First-principles data

compound & system & theory & remark & isotropic HFCC of ²⁹Si [MHz] & A$_{dip}$(²⁹Si) (A∥ = A$_{iso}$ + 2A_dip) [MHz] \\
\hline
c-Si & $\mathrm{Ni_{Si}}$, charge -2, spin 1, about C3v symmetry, nucleus: Si with 4 Si at 2.33 to 2.36 Å, 3.75 Å from the atom with the most spin, mean of 3 alike & r²SCAN on HSE06 geometries & the isotropic part lacks core polarization & -13.1 & -1.63 \\